YAgBi2 in P4/nmm, #129 / r2SCAN meta-GGA / theoretical density: 9.65 g/cc / ΔE vs. competing phases: 52 meV per atom / cohesion energy: 3.40 eV atom⁻¹ / DOS at E_F: 0.38 per eV per atom
PoSe2 in Pnnm / r²SCAN+rVV10 / theoretical density: 6.79 g/cc / cohesion energy: 2.58 eV atom⁻¹
Zn2P2S6 in C2/m / r²SCAN+rVV10 / theoretical density: 3.23 g/cc / ΔE vs. competing phases: -3 meV per atom / cohesion energy: 3.42 eV atom⁻¹; vs experiment: density = 3.207 g/cm³ (monoclinic, calculated from X-ray cell)
epsilon-HfH2 / r2SCAN meta-GGA / theoretical density: 11.61 g/cc / ΔE vs. competing phases: -54 meV per atom / DOS at E_F: 0.15 per eV per atom; vs experiment: density = 11.4 g/cm³
LiPt2Be in P4/mmm, #123 / r2SCAN meta-GGA / theoretical density: 14.34 g/cc / ΔE vs. competing phases: 34 meV per atom / cohesion energy: 4.89 eV atom⁻¹ / DOS at E_F: 0.23 per eV per atom
NaTl3 in P6/mmm, #191 / r2SCAN meta-GGA / theoretical density: 8.94 g/cc / cohesion energy: 1.87 eV atom⁻¹ / DOS at E_F: 0.456 per eV per atom
C3N in P6/mmm, #191 / r2SCAN meta-GGA / theoretical density: 2.30 g/cc / cohesion energy: 6.67 eV atom⁻¹ / DOS at E_F: 0.071 per eV per atom
CsGeH3 in Cm / r²SCAN+rVV10 / theoretical density: 3.11 g/cc / ΔE vs. competing phases: 21 meV per atom / cohesion energy: 2.57 eV atom⁻¹
YC2 in Cmcm / r2SCAN meta-GGA / theoretical density: 5.13 g/cc / cohesion energy: 6.78 eV atom⁻¹ / DOS at E_F: 0.152 per eV per atom; vs experiment: YC2 (CaC2 type, I4/mmm): density = 4.528 g/cm³; YC2 (tetragonal, I4/mmm): cohesive energy = 6.81 eV per atom (atomization energy from thermochemical data at 298 K)
NaN3 in I4/mcm, #140 / r2SCAN meta-GGA / theoretical density: 2.13 g/cc / ΔE vs. competing phases: 38 meV per atom / cohesion energy: 3.95 eV atom⁻¹; vs experiment: NaN3 (R-3m): density = 1.85 g/cm³ (298 K)
BaAl6Ge2 in P4/mmm / r2SCAN meta-GGA / theoretical density: 4.04 g/cc / ΔE vs. competing phases: 101 meV per atom / cohesion energy: 3.66 eV atom⁻¹ / DOS at E_F: 0.41 per eV per atom
LaHfP2 in R-3m, #166 / r2SCAN meta-GGA / theoretical density: 7.14 g/cc / ΔE vs. competing phases: 26 meV per atom / cohesion energy: 5.87 eV atom⁻¹ / DOS at E_F: 0.36 per eV per atom
NaCoGe in P4/nmm, #129, spin polarisation off / r2SCAN meta-GGA / theoretical density: 4.85 g/cc / cohesion energy: 3.32 eV atom⁻¹ / DOS at E_F: 0.261 per eV per atom
Tl2Te2Se in Pnma / r2SCAN meta-GGA / theoretical density: 7.33 g/cc / ΔE vs. competing phases: 13 meV per atom / cohesion energy: 2.51 eV atom⁻¹
K3Si3B2O10Cl in C2 / r2SCAN meta-GGA / theoretical density: 2.58 g/cc / ΔE vs. competing phases: 34 meV per atom / cohesion energy: 5.80 eV atom⁻¹
Cs4LuSc3O8 in P1 / r2SCAN meta-GGA / theoretical density: 4.68 g/cc / ΔE vs. competing phases: 6 meV per atom / cohesion energy: 5.52 eV atom⁻¹
GeIr2Se2S in P2_1, #4 / r²SCAN+rVV10 / theoretical density: 10.49 g/cc / ΔE vs. competing phases: -15 meV per atom / cohesion energy: 5.13 eV atom⁻¹
Na2ZnGeS4 in C2, #5 / GGA-PBEsol / theoretical density: 2.91 g/cc
CsWF7 in Pa-3, #205 / r2SCAN meta-GGA / theoretical density: 4.97 g/cc / ΔE vs. competing phases: -96 meV per atom / cohesion energy: 4.67 eV atom⁻¹
HfN in P6_3/mmc, #194 / r2SCAN meta-GGA / theoretical density: 13.83 g/cc / ΔE vs. competing phases: 53 meV per atom / DOS at E_F: 0.21 per eV per atom; vs experiment: HfN (cubic, Fm-3m): density = 13.8 g/cm³ (298 K)
TiTaC2 in R-3m, #166 / r2SCAN meta-GGA / theoretical density: 9.86 g/cc / ΔE vs. competing phases: 3 meV per atom / cohesion energy: 7.86 eV atom⁻¹ / DOS at E_F: 0.28 per eV per atom
Sr3SbI3 in Pm-3m, #221 / r²SCAN+rVV10 / theoretical density: 4.35 g/cc / ΔE vs. competing phases: 9 meV per atom / cohesion energy: 3.61 eV atom⁻¹
Cs3VTe2S2 in Fmm2, #42 / r²SCAN+rVV10 / theoretical density: 3.91 g/cc / ΔE vs. competing phases: 87 meV per atom / cohesion energy: 3.48 eV atom⁻¹
LaIrAs in P2_13, #198 / r²SCAN+rVV10 / theoretical density: 10.00 g/cc / ΔE vs. competing phases: 132 meV per atom / cohesion energy: 6.05 eV atom⁻¹ / DOS at E_F: 0.34 per eV per atom